Simulation summary

a-Si3N4 with 4.3 NH2/nm² and 4.3 NH/nm², reaction N-H* + HfCp2Me2 → N-Hf(C5H5)2Me* + CH4 (HfCp2Me2 = bis(cyclopentadienyl)dimethylhafnium) at a full inhibitor layer of acetic acid (bound by AcOH + NH2* → C2H3O2* + NH3; 4.3 per nm²), less one molecule per cell,, 1.16 nm² supercell by rev-vdW-DF2//r2SCAN+rVV10 (remark: not checked against measurements; its edge-sharing tetrahedra may be unusually reactive; one patch of a glass that a learned potential made; the slab has a lower form) -> TS energy relative to separated reactants 0.85 eV, activation energy Ea referenced to the adsorbed state 1.65 eV, ΔE‡ shift of the TS level by the inhibitor (inhibited − uninhibited, best site on each) 0.67 eV, reaction energy to the adsorbed products, relative to the separated reactants -1.21 eV, reaction energy between isolated reactants and isolated products -1.05 eV
amorphous HfO2 with 6.7 OH per nm², reaction MoCl5 → MoCl4* + Cl*, 1.19 nm² cell by r2SCAN+rVV10 (remark: this method missed its lab check on barriers; one patch of a glass that a learned potential made; other bonds change too) -> TS energy relative to separated reactants -2.58 eV
a-SiO2 with an OH site density of 4.1 sites/nm², reaction O-[C4H12NSi]* + WCl5 → O-WCl4* + [C4H12NSi]Cl at a full inhibitor layer of bis(dimethylamino)dimethylsilane (bound by SiMe2(NMe2)2 + H* → SiC4H12N* + C2H7N; 2.1 per nm²), less one molecule per cell,, 1.45 nm² supercell by r2SCAN+rVV10 (remark: not checked against measurements; one patch of a glass that a learned potential made; the reference layer relaxed to a lower form; the slab has a lower form) -> TS energy relative to separated reactants 1.29 eV, activation energy Ea referenced to the adsorbed state 2.23 eV, reaction energy to the adsorbed products, relative to the separated reactants -0.39 eV, reaction energy between isolated reactants and isolated products 0.49 eV
clean TiN (100) facet, reaction MoCp2H2 → MoH2(C5H5)* + C5H5* (MoCp2H2 = bis(cyclopentadienyl)dihydridomolybdenum) at a full inhibitor layer of butanethiol (bound by BuSH → C4H9S* + ½ H2; 5.6 per nm²), less one molecule per cell,, 1.78 nm² supercell by r2SCAN+rVV10 (remark: not checked against measurements; from a constrained structure, not a true saddle; the inhibitors move aside, over an unknown barrier; the reference layer relaxed to a lower form) -> TS energy relative to separated reactants 3.11 eV, activation energy Ea referenced to the adsorbed state 3.62 eV, ΔE‡ shift of the TS level by the inhibitor (inhibited − uninhibited, best site on each) 5.19 eV
bare Ru(0001) surface, reaction Hf(MeCp)2Me(OMe) → C14H19HfO* + H* (by C-H scission; Hf(MeCp)2Me(OMe) = methoxo(methyl)bis(methylcyclopentadienyl)hafnium) at a full inhibitor layer of butanal (bound by butanal → C4H7O* + ½ H2; 3.8 per nm²), less one molecule per cell,, 1.57 nm² supercell by rev-vdW-DF2//r2SCAN+rVV10 (remark: not checked against measurements) -> TS energy relative to separated reactants 0.18 eV, activation energy Ea referenced to the adsorbed state 1.10 eV, ΔE‡ shift of the TS level by the inhibitor (inhibited − uninhibited, best site on each) 1.91 eV, reaction energy to the adsorbed products, relative to the separated reactants -0.37 eV
bare W(110) surface, reaction MoCl5 → MoCl4* + Cl* at a full inhibitor layer of methanesulfonic acid (bound by MeSO3H → CH3SO3* + ½ H2; 6.1 per nm²), 1.48 nm² supercell by rev-vdW-DF2//r2SCAN+rVV10 (remark: not checked against measurements; from a constrained structure, not a true saddle) -> TS energy relative to separated reactants 2.97 eV, ΔE‡ shift of the TS level by the inhibitor (inhibited − uninhibited, best site on each) 9.11 eV
bare Mo(110) surface, reaction [C4H7O]* + Hf(NMe2)4 → NMe2* + [C4H7O]Hf(NMe2)3* (Hf(NMe2)4 = tetrakis(dimethylamido)hafnium) at a full inhibitor layer of butanal (bound by butanal → C4H7O* + ½ H2; 5.9 per nm²), less one molecule per cell,, 1.54 nm² supercell by r2SCAN+rVV10 (remark: not checked against measurements; from a constrained structure, not a true saddle) -> TS energy relative to separated reactants 3.16 eV, activation energy Ea referenced to the adsorbed state 3.93 eV
hydrogenated silicon nitride glass (SiN:H, H atomic fraction 20%) represented by Si44N62H26, reaction Si-H + H2S → Si-SH + H2 of one molecule with one Si-H bond, avg. over 3 typical bond sites by r2SCAN+rVV10 (remark: barely checked against measurements; the glass is a bond-switching model; probably about 0.2 eV too low, to judge by coupled cluster on molecules) -> barrier height ΔE‡ relative to the infinitely separated molecule and glass 1.98 eV